reaction Ti(CH3CH(CH3)O)4* → Ti(CH3CH(CH3)O)3* + CH3CH(CH3)O* on Al-terminated γ-TiAl(110)
functional: harmonic transition-state theory on optB88-vdW//rev-vdW-DF2
remark: the same calculation in rev-vdW-DF2 missed its lab check on barriers
log10 k_fwd (s⁻¹) at 200 °C: 4.9
log10 k_fwd (s⁻¹) at 300 °C: 6.4
log10 k_fwd (s⁻¹) at 400 °C: 7.5
log10 of the backward rate constant in site⁻¹ s⁻¹ at 300 °C and unit coverages: 6.1
log10 of the probability of reaction per surface impingement from the gas at 300 °C: 0.0

the reaction Ti(CH3CH(CH3)O)(NH2)* + H* → Ti(NH2)* + CH3CH(CH3)OH* on N/Ti-terminated TiN(100)
functional: harmonic transition-state theory on rev-vdW-DF2
remark: this method missed its lab check on barriers
200 °C forward rate constant per site at unit coverages, log10(k/s⁻¹): -13.2
300 °C forward rate constant per site at unit coverages, log10(k/s⁻¹): -8.6
400 °C forward rate constant per site at unit coverages, log10(k/s⁻¹): -5.3
log10 of the backward rate constant in site⁻¹ s⁻¹ at 300 °C and unit coverages: 10.0

the reaction CHNH2* → CNH2* + H* on Ni(111)
functional: harmonic transition-state theory on optB88-vdW//rev-vdW-DF2
remark: the same calculation in rev-vdW-DF2 missed its lab check on barriers
log10 k_fwd (s⁻¹) at 200 °C: 13.0
log10 k_fwd (s⁻¹) at 300 °C: 13.1
log10 k_fwd (s⁻¹) at 400 °C: 13.1
log10 of the backward rate constant in site⁻¹ s⁻¹ at 300 °C and unit coverages: 5.4

the reaction Co(CH3CH(CH2)NC(CH3)NCH(CH3)CH3)* → Co* + CH3CH(CH2)NC(CH3)NCH(CH3)CH3* on Co(0001)
functional: harmonic transition-state theory on r²SCAN+rVV10//rev-vdW-DF2
remark: the same calculation in rev-vdW-DF2 missed its lab check on barriers; its magnetic state may differ from rev-vdW-DF2's
log10 k_fwd (s⁻¹) at 200 °C: 2.5
log10 k_fwd (s⁻¹) at 300 °C: 4.2
log10 k_fwd (s⁻¹) at 400 °C: 5.4
log10 of the backward rate constant in site⁻¹ s⁻¹ at 300 °C and unit coverages: 4.4

reaction MoO(OH)* + H* → MoO* + H2O* on Mo/Si-terminated tetragonal MoSi2(110)
functional: harmonic transition-state theory on r²SCAN+rVV10//rev-vdW-DF2
remark: the same calculation in rev-vdW-DF2 missed its lab check on barriers; the saddle is only one stage's, and another may be higher; DFT didn't follow the whole path
200 °C forward rate constant per site at unit coverages, log10(k/s⁻¹): -8.8
300 °C forward rate constant per site at unit coverages, log10(k/s⁻¹): -5.0
400 °C forward rate constant per site at unit coverages, log10(k/s⁻¹): -2.2
log10 of the backward rate constant in site⁻¹ s⁻¹ at 300 °C and unit coverages: 9.8

loss of one Br atom from adsorbed SiBrCl₂ to the surface, forming SiCl₂* and Br*, on Si-terminated TiSi₂ (C54) (111)
functional: harmonic transition-state theory on r²SCAN+rVV10//rev-vdW-DF2
remark: the same calculation in rev-vdW-DF2 missed its lab check on barriers
log10 k_fwd (s⁻¹) at 200 °C: 11.2
log10 k_fwd (s⁻¹) at 300 °C: 11.4
log10 k_fwd (s⁻¹) at 400 °C: 11.6
log10 of the backward rate constant in site⁻¹ s⁻¹ at 300 °C and unit coverages: 10.5

the reaction Rh(acac)(CO)2* → Rh(CH3C(O)CHC(CH2)O)(CO)2* + H* on Rh(111) precovered with 23.5 B per nm², 1.57 nm² cell, acac: acetylacetonate
functional: harmonic transition-state theory on rev-vdW-DF2
remark: this method missed its lab check on clean surfaces' barriers; the surface itself rearranges; the layer has a lower arrangement that the search missed; the barrier may be too high, as the path starts above the reactants' lowest state; the search may have missed a lower arrangement of the layer; may be too fast, as any rise to the separated fragments isn't counted
log10 k_fwd (s⁻¹) at 200 °C: -10.7
log10 k_fwd (s⁻¹) at 300 °C: -6.8
log10 k_fwd (s⁻¹) at 400 °C: -4.0

dissociation of adsorbed CH₃Cl into adsorbed CH₃ and Cl on the Al/Ni-terminated NiAl(110) surface
functional: harmonic transition-state theory on optB88-vdW//rev-vdW-DF2
remark: the same calculation in rev-vdW-DF2 missed its lab check on barriers
log10 k_fwd (s⁻¹) at 200 °C: 5.6
log10 k_fwd (s⁻¹) at 300 °C: 7.0
log10 k_fwd (s⁻¹) at 400 °C: 8.0
log10 of the backward rate constant in site⁻¹ s⁻¹ at 300 °C and unit coverages: 1.5
log10 of the probability of reaction per surface impingement from the gas at 300 °C: -4.6

the reaction NH* + O* → OH* + N* on Sc/Si-terminated ScSi(010) (axes c < a < b)
functional: harmonic transition-state theory on rev-vdW-DF2
remark: this method missed its lab check on barriers; the program warned about an electronic state; a lower minimum lies just before the saddle
200 °C forward rate constant per site at unit coverages, log10(k/s⁻¹): 11.0
300 °C forward rate constant per site at unit coverages, log10(k/s⁻¹): 11.5
400 °C forward rate constant per site at unit coverages, log10(k/s⁻¹): 11.9

CH₂C(CH₂)O(ads) → CH₂C(CH)O(ads) + H(ads) on the Pt(111) surface
functional: harmonic transition-state theory on rev-vdW-DF2
remark: this method missed its lab check on barriers
log10 k_fwd (s⁻¹) at 200 °C: 4.5
log10 k_fwd (s⁻¹) at 300 °C: 6.1
log10 k_fwd (s⁻¹) at 400 °C: 7.2
log10 of the backward rate constant in site⁻¹ s⁻¹ at 300 °C and unit coverages: 7.0

RuH(PF₂)(PF₃)(ads) → Ru(PF₂)(PF₃)(ads) + H(ads) on the Ru(0001) surface
functional: harmonic transition-state theory on RPBE//rev-vdW-DF2
log10 k_fwd (s⁻¹) at 200 °C: 11.2
log10 k_fwd (s⁻¹) at 300 °C: 11.6
log10 k_fwd (s⁻¹) at 400 °C: 11.9
log10 of the backward rate constant in site⁻¹ s⁻¹ at 300 °C and unit coverages: 11.9

dissociation of adsorbed C₂H₂ into adsorbed CHC and H on the Ni/Si-terminated NiSi(111) surface
functional: harmonic transition-state theory on rev-vdW-DF2
remark: this method missed its lab check on barriers
log10 k_fwd (s⁻¹) at 200 °C: -4.7
log10 k_fwd (s⁻¹) at 300 °C: -1.5
log10 k_fwd (s⁻¹) at 400 °C: 0.7
log10 of the backward rate constant in site⁻¹ s⁻¹ at 300 °C and unit coverages: 3.6
log10 of the probability of reaction per surface impingement from the gas at 300 °C: 0.0